DFT results

Within rev-vdW-DF2, NbF<sub>5</sub> on Si-terminated NbSi<sub>2</sub>(10-12) with 3.3 preadsorbed N(CH<sub>3</sub>)<sub>2</sub> per nm² (surface cell area 1.53 nm²) (remark: the surface itself rearranges; an adsorbed state may be short-lived; the search may have missed a lower arrangement of the layer) is found to have a d<sub>min</sub>(Nb–Si), adsorbate Nb to surface Si of 2.69 Å, a shortest Nb-Nb bond length at the adsorbate/surface interface of 2.94 Å, a d<sub>min</sub>(F–Si), adsorbate F to surface Si of 1.75 Å, a d<sub>min</sub>(F–Nb), adsorbate F to surface Nb of 2.28 Å and a r<sub>max</sub>(Nb–F), adsorbate-internal bonds of 2.31 Å.